rhombohedral GaAl3BN5 (space group R3m, rhombohedral) | GGA-PBEsol | hole mass (harmonic mean over directions) 0.668 m_e
TiSi2O6 (space group C2), +2.4% uniaxial strain along [010] | GGA-PBEsol | hole mass (harmonic mean over directions) 2.651 m_e | energy relative to the unstrained cell 1.208 meV/atom | uniaxial stress, positive in tension 1.087 GPa